First-principles data

Crystal & Space group & expt. & Method & Result \\
\hline
CaMgSiO$_4$ olivine & - & density = 3.016 g/cm³ (monticellite) & DFT-r2SCAN & density 3.06 g/cm³; cohesive energy 6.05 eV/atom \\
Ag2 F3 & Pnma & - & DFT-r2SCAN & density 6.20 g/cm³; cohesive energy 2.93 eV/atom \\
Br3 H1 Si1 & P6$_3$ & - & r2SCAN+D4 & density 2.96 g/cm³ \\
huntite-type YCr$_3$(BO$_3$)$_4$ & - & - & DFT-PBE & density 4.03 g/cm³; energy above competing phases 14 meV/atom; cohesive energy 6.35 eV/atom \\
RbAcTi2O6 & C2221 & - & DFT-r2SCAN & density 6.28 g/cm³; energy above competing phases 121 meV/atom; cohesive energy 6.27 eV/atom \\
Fe2 Mn1 Ta3 & P4/mmm & - & DFT-r2SCAN & density 13.76 g/cm³; energy above competing phases 33 meV/atom; cohesive energy 6.14 eV/atom; states at Fermi level 0.47 per eV per atom \\
Cu1 F3 Rb1 & I4/mcm & - & r2SCAN+rVV10 & density 4.94 g/cm³; energy above competing phases -48 meV/atom; cohesive energy 3.95 eV/atom \\
Na2CrO4 & Cmcm & density = 2.72 g/cm³, cohesive energy = 4.368 eV per atom (298 K) & DFT-r2SCAN & density 2.84 g/cm³; cohesive energy 4.49 eV/atom \\